Calculated properties

rev-vdW-DF2 predicts that the reaction Ru(dmbd)(CO)3(g) + 6 NH3(g) → Ru(s) + 6 HCN(g) + 3 CO(g) + 11 H2(g) (dmbd: 2,3-dimethylbutadiene) (remark: this method missed its lab check, putting depositions too far uphill) has a reaction energy from total electronic energies of 16.32 eV, a ΔG_rxn (200 °C, each gas at 1 bar) of 5.31 eV, a ΔG_rxn (300 °C, each gas at 1 bar) of 3.57 eV and a ΔG_rxn (400 °C, each gas at 1 bar) of 1.82 eV.
r²SCAN+rVV10//rev-vdW-DF2 gives the net reaction Mo(CH₂CHCH₂)₄(gas) + 24 N₂O(gas) → Mo(solid) + 12 CO₂(gas) + 10 H₂(gas) + 24 N₂(gas) (remark: this method missed its lab check, putting depositions too far uphill) a reaction energy from total electronic energies of -56.48 eV, a ΔG_rxn (200 °C, each gas at 1 bar) of -73.35 eV, a ΔG_rxn (300 °C, each gas at 1 bar) of -76.27 eV and a ΔG_rxn (400 °C, each gas at 1 bar) of -79.26 eV.